HSE06-D3(BJ)//r²SCAN+rVV10 predicts that the reaction Si2H6(g) → SiH3* + SiH3* (dissociative adsorption; the two halves go to facing atoms of two dimer rows) at whichever two nearby dimer atoms give the lowest path (bare Si and bare Si) on clean Si(001)-2×1, strained by −3.0% in its plane (2.22 nm² cell) (remark: not checked against measurements) has an adsorption energy of the reactant before it reacts (negative values mean binding) of -0.83 eV and an E(product, best site found) − E(separated reactants) of -2.71 eV. HSE06-D3(BJ)//r²SCAN+rVV10 gives the etch step (*O)3Si(OH) + HF(g) → (*O)2SiF(OH) + *OH (HF breaking the Si-O back bond) on hydroxylated low-cristobalite SiO2(101) with 4.9 non-geminal silanols per nm² (in-plane supercell area: 1.63 nm2) (remark: not checked against measurements) a ΔE_ads before reaction (negative if bound) of -0.67 eV, an E(product) − E(separated reactants) of 0.18 eV and a best-site reaction energy, ΔEr, with the separated reactants as the zero of energy of -0.34 eV.